Computed values

| Compound | Case | Functional | Remark | Electronic energy of the fourth transition state relative to the separated reactants (Hf-O breaks and H transfer) [kJ/mol] |
|---|---|---|---|---|
| breaking of the Hf–O bond of cluster Hf(OH)₃–OZr(OH)₃ (model of doped or mixed HfO₂) by H₂O₂ in water without cleaving the O–O bond of H₂O₂ | 3 extra explicit H2O, [etchant] = 1 M, incoming ligand coordinates to the metal first | ωB97M-V/SMD//B3LYP-D4 | this method missed its lab check; includes the metal's uptake of water; the metal may hold too few waters; forms with a further bridge, which can be much lower, were left out | -125.8 |